DFT results

When the dissociation of adsorbed CH3NC into adsorbed CH2NC and H on Ir(111) is calculated with optB88-vdW//rev-vdW-DF2 (remark: the same calculation in rev-vdW-DF2 missed its lab check), the reaction barrier measured from the adsorbed reactant is 0.92 eV.

When an O atom (bonded to 1 In, 1 Ga and 1 Zn; 3.18 Å from the defect) at an O vacancy holding one H (charge -1; as H on metal; the missing O was bonded to 2 In, 1 Ga and 1 Zn; nearest metals In at 1.6 Å, In at 2.0 Å, Zn at 2.2 Å, Ga at 3.3 Å and Ga at 3.4 Å) in InGaZnO4 in the amorphous phase is calculated with LAK on r²SCAN geometries (remark: such values missed their lab check; a learned potential made the glass; metals trap two of the electrons, and in HSE06 such forms are almost never as stable as charge +1), the ¹⁷O quadrupole coupling C_Q (eQV_zz/h) is 5.39 MHz.

When the band of the antisymmetric deformation of CH3 bonded to N (mixed with the umbrella of CH3 bonded to N; the higher in wavenumber of 2 such; 2 modes per cell) at the reacting site before the step NMe2* + H* → HNMe2 (earlier: HNMe2 dissociates at a bond to H) on bare Ru(0001) surface (1.0 nm² supercell) is calculated with rev-vdW-DF2 (remark: such values missed their lab check in r2SCAN+rVV10), the intensity-weighted mean harmonic frequency is 1438 cm^-1.

We ran r²SCAN+rVV10//rev-vdW-DF2 on H2 on the (321) surface of molybdenum precovered with 16.2 silicon atoms per nm² (1.11 nm² surface supercell) (remark: the same calculation in rev-vdW-DF2 missed its lab check on clean surfaces) and found that its energy of adsorption (negative = exothermic) is -0.07 eV.

When Al(CH2CHCH2)I2(ads) → AlI2(ads) + CH2CHCH2(ads) on mixed-terminated (Al/Co) CoAl(110) is calculated with harmonic transition-state theory on rev-vdW-DF2 (remark: this method missed its lab check on barriers; an adsorbate has partly split; close to its periodic image, so may depend on the cell's size; only an estimate, as no saddle converged), the log₁₀ of the forward rate constant k_f (s⁻¹) at 200 °C is 6.4, the log₁₀ of the forward rate constant k_f (s⁻¹) at 300 °C is 7.7 and the log₁₀ of the forward rate constant k_f (s⁻¹) at 400 °C is 8.5.

We ran rev-vdW-DF2 on adsorbed WO2I2 on W(110) (remark: some starts fell apart, so it may be short-lived) and found that its adsorption-induced change in zero-point energy is 0.01 eV, its total net Bader charge summed over the adsorbate atoms is -1.51 e, its adsorbate-induced work function change, one adsorbate per 1.14 nm² is -0.36 eV and its harmonic ν_max of the adsorbate is 678 cm^-1.

We ran r²SCAN-D4//PBE0-D3(BJ) on gaseous [Mo(OEt)5]2 (remark: a ground state's spin is unsure) and found that its triplet → BS singlet spin-state energy ΔE is -1.1 kJ/mol.

When a vacuum-separated HfO2 (100) slab containing 8 cation planes and constructed from the non-centrosymmetric orthorhombic structure (space group Pca2_1) (polar along c, each face carrying 2 H2O per 25 Å² surface cell) is calculated with HSE06 on r²SCAN+rVV10 geometries (remark: not checked against measurements; sensitive to the arrangement of H; the k-mesh can miss a band edge), the ionisation energy (mean of both faces) is 7.04 eV, the depth of the conduction band minimum below the vacuum level, averaged over both faces is 0.83 eV and the theoretical band gap E_g (counting any surface states) is 6.21 eV.

We ran DFT (r2SCAN) on interstitial Fe at the 90° Shockley partial in elemental silicon (Si) (Fd-3m, No. 227) (Burgers vector 1/6⟨112⟩, line along ⟨110⟩, glide plane (111), core structure: glide set, with the double-period reconstruction, one defect per 15.4 Å of line) and found that its d_NN(Fe), bulk, q = +1 is 2.41 angstrom, its Lowdin charge of Fe, bulk defect in charge state +1 is 0.77 e and its local magnetic moment of Fe in the bulk host, charge state +1 (Hirshfeld partitioning) is 2.46 μ_B.

We ran r²SCAN+rVV10 on initially bare amorphous Al2O3, after replacing 7.2 O per nm² by 2 Cl each (1.11 nm² cell) (remark: a rebuilt layer, which a real surface needn't reach; one patch of a glass that a learned potential made) and found that its back-bond scission count per cell is 7.

We ran PBEsol on rescaled r²SCAN geometries on the In-Pt pair (In on Cu's site and Pt on Cu's site) in Cu (Fm-3m) (108-site supercell) (remark: the same calculation in r2SCAN missed its lab check on indium's pairs in Cu and Ag) and found that its binding energy E_b in the most energetically favorable arrangement identified (positive values indicate attraction) is 0.029 eV.

When the reaction OH* + Hhfac → hfac* + H2O (Hhfac = hexafluoroacetylacetone (enol)) on methylated a-SiO2 (SiOCH model) with 2.8 Si-CH3 and 1.4 OH per nm² (1.45 nm² surface unit cell) is calculated with HSE06-D3(BJ)//r²SCAN+rVV10 (remark: r2SCAN+rVV10 missed its lab check on barriers; one patch of a glass that a learned potential made; the slab may have a lower form), the E_TS − E_IS, with the adsorbed state as initial state (IS) is 1.20 eV and the transition-state energy relative to the separated reactants is 0.41 eV.

When the boron–boron complex (B(C)–B(C)) in 4H-carborundum (4H polytype, charge -1, spin 1/2, on the quasi-cubic site of C and the quasi-cubic site of C, about Cs symmetry, nucleus: Si with 3 C at 1.89 to 1.90 Å and 1 B at 1.92 Å, 1.92 Å from the atom with the most spin, mean of 2 alike) is calculated with r²SCAN on HSE06 geometries (remark: the isotropic part lacks core polarization), the ²⁹Si isotropic hyperfine coupling constant is 14.5 MHz and the anisotropic part b of the silicon-29 hyperfine interaction (where A∥ = a + 2b) is 0.54 MHz.

We ran DFT (r2SCAN) on a Zn atom (bonded to 4 O; 3.02 Å from the defect) at an O vacancy (charge 0; the missing O was bonded to 1 In and 3 Zn; nearest metals Zn at 1.7 Å, In at 1.9 Å, Zn at 1.9 Å, Zn at 2.2 Å and Zn at 3.0 Å) in amorphous indium-zinc oxide (1:3 In:Zn) (remark: such values missed their lab check; a learned potential made the glass; it may ionize in a larger cell) and found that its nuclear quadrupole coupling constant C_Q of ⁶⁷Zn is 21.5 MHz and its EFG asymmetry parameter η is 0.14.

When an ordered monolayer of the thiol C10H5F17S (R-SH → RS* + ½ H2, R = 1H,1H,2H,2H-perfluorodecyl) on pristine Ta(110) (coverage 3.26 molecules nm⁻², 1 per surface cell) is calculated with optB88-vdW on rev-vdW-DF2 geometries (remark: not checked against measurements), the reaction energy per molecule relative to the uncoated surface and gas-phase molecules (negative = favorable) is -3.95 eV.

When interstitial Fe in zinc-blende SiGe (F-43m) (an ordered alloy, in its lowest form at each charge) is calculated with hybrid DFT (HSE06) (remark: not checked against measurements), the diagonal component of the isotropic elastic dipole tensor, P_11 = P_22 = P_33 (charge state 0, positive for lattice expansion) is 1.3 eV.

We ran ωB97X-D3(BJ) on gaseous Fe(chd)(CO)2 (name: dicarbonyl(1,3-cyclohexadiene)iron) (remark: a ground state's spin is unsure) and found that its q_Hirshfeld(Fe) is 0.09 e, its Hirshfeld charge on the 1,3-cyclohexadiene ligand is -0.05 e, its least positive Hirshfeld partial charge among the CO ligands is -0.03 e and its highest net charge on an individual carbonyl ligand from Hirshfeld population analysis is -0.02 e.

When CaPd5 (P6/mmm) is calculated with r²SCAN + spin-orbit coupling + Boltzmann transport (remark: the same calculation in r2SCAN missed its lab check), the electrical resistivity due to phonon scattering at 373 K, current along a is 30.4 uOhm cm, the electron-phonon resistivity at 373 K along [001] is 21.7 uOhm cm and the average electrical resistivity over crystal directions at 373 K, phonon scattering only is 26.8 uOhm cm.

We ran HSE06-D3(BJ)//r²SCAN+rVV10 on the reaction O-H* + O-Sn(NMe2)3* → (O)2Sn(NMe2)2* + HNMe2 (later ligand exchange; following O-H* + Sn(NMe2)4 → O-Sn(NMe2)3* + HNMe2; the grafted Sn is bonded to one O and one OH of the surface) on hydroxylated rutile SnO2(110) with terminal OH at 4.7 nm⁻² and bridging OH at 4.7 nm⁻² (surface cell area 1.29 nm²) (remark: not checked against measurements; sensitive to the slab's thickness) and found that its E_rxn to the isolated products, best site sampled is 0.22 eV.

When iron incorporated on the silicon sublattice (Fe(Si)) in cobalt monosilicide (CoSi) (P213, No. 198) is calculated with RPBE (remark: not checked against measurements), the relative formation energy of Fe (most stable site = 0) under extreme Co-rich conditions, at which a native defect forms at no energy cost is 0.00 eV, the relative formation energy of Fe (most stable site = 0) under extreme Si-rich conditions, at which a native defect forms at no energy cost is 2.81 eV and the formation energy above that of the most favorable Fe site, for chemical potentials at the middle of their allowed range is 1.08 eV.

We ran HSE06 on r²SCAN geometries on an In atom (bonded to 5 O at 2.10 to 2.26 Å) in amorphous oxide with a metal composition of In:Ga:Zn = 1:1:4 (non-defective cell, melt-quench realization 4) (remark: such values missed their lab check, which had only other elements; a learned potential made the glass) and found that its ¹¹⁵In quadrupolar coupling constant C_Q is -188 MHz.

We ran optB88-vdW//rev-vdW-DF2 on SiH3SiHSiH3 adsorbed on Ru/Si-terminated CsCl-type RuSi(110) precovered with 1.2 dmbd per nm² (1.7 nm² cell, dmbd: 2,3-dimethylbutadiene) (remark: the same calculation in rev-vdW-DF2 missed its lab check on clean surfaces; a bond is so stretched that an adsorbate may be little more than its pieces; an adsorbed state may be short-lived; the clean surface's cell may differ in width) and found that its change in adsorption energy relative to the clean surface (positive = weaker binding) is 0.47 eV.

When polar orthorhombic (Pca21) HfO2 with Ca on 6.25% of the cation sites and compensating vacancies on 3.12% of the O sites (no applied stress, one quasirandom Hf30Ca2O62 supercell, single-domain homogeneous reversal, Pbcm-mediated, O crossing from one side of the cation planes to the other) is calculated with r²SCAN+rVV10 (remark: not checked against measurements), the switching barrier E_b is 154.9 meV per formula unit, the energy of the polarization-reversed state with respect to the starting state, for a fixed dopant arrangement is 0.0 meV per formula unit and the P_sp (half the switching charge along c) is 64.8 μC/cm².

When the mean line of the regular Ta atoms 3 to 5.5 Å from the metal in the amorphous Ta2O5 in a stack of TiN(001)/a-Ta2O5/TiN(001) stack with 5.2 extra O atoms per nm² is calculated with r²SCAN ΔSCF (remark: one small model of the interface; the oxide's binding energies are probably too high), the Ta 4f binding energy relative to gas-phase TaF5 (solid referenced to the Fermi level, gas to the vacuum level) is -9.98 eV.